Calculated properties

At the DFT-r2SCAN level, orthorhombic Mg₄La₄BiP₃O₂ [Amm2, No. 38] shows a formation energy of -1.60 eV atom⁻¹. At the WC level, VCoGe [F-43m] (remark: doubtful) shows a hole conductivity effective mass (directional harmonic mean) of 1.418 m_0. According to vdW-DF2, tetragonal Pt₅Ni₃ [P4/mmm, No. 123] (spins ferromagnetic) has a magnetic moment of 0.43 μB per atom. According to DFT-PBEsol, trigonal Mo₂Pt₃ [P3m1, No. 156] (at 12 GPa) has a theoretical VBM–CBM gap of 0.00 eV. According to DFT-PBEsol, tetragonal MgSc₄Al₅ [P4/mmm, No. 123] (+3% biaxial strain in the (001) plane) has a DOS within ~0.2 eV of EF of 0.621 states/eV per atom, a strain energy per atom of 6.108 meV atom⁻¹ and an average in-plane normal stress (+ tensile, − compressive) of 1.269 GPa. According to DFT-r2SCAN, cubic Mg₃Cu₃Sb₄ [P-43m, No. 215] has a V/N of 24.2 Å³/atom. According to MACE-MPA-0 (machine-learned potential), modified-fluorite RuO₂ has a bulk modulus B0 of 285 GPa. Measurements on RuO2 (Pa-3) find a bulk modulus of 399 GPa (cubic Pa-3). At the DFT-HSE06 level, stannite Cu₂CdSnS₄ [I-42m, No. 121] (+1% uniaxial strain along [100]) shows a lattice parameter c of 10.87 angstrom, a crystal density of 4.682 g/cc, a mean NN distance of 2.379 angstrom, a minimum first-shell distance around Cu of 2.344 angstrom, a longest Cu bond length in the first coordination shell of 2.345 angstrom and a strain averaged over the two transverse directions of -0.402 %. Experimentally, unstrained Cu2CdSnS4 (stannite, I-42m) has a = 5.586, c = 10.834 Å (300 K). Experimentally, unstrained Cu2CdSnS4 (tetragonal, I-42m) has a density of 4.75 g/cm³ (experimental).